DFT results

copper arsenide (Cu2As) (Fm-3m) by r²SCAN → crystallographic density Dx 7.400 g/cm3, ⟨dNN⟩ 2.451 Å, unit-cell parameter a 5.660 Å, average Cu-site bond length (4 nearest neighbors) 2.451 Å
magnesium zinc oxide (Mg2ZnO3) (I4/mmm), +1.2% uniaxial strain along [110] by mBJ → calculated Eg (direct) 5.539 eV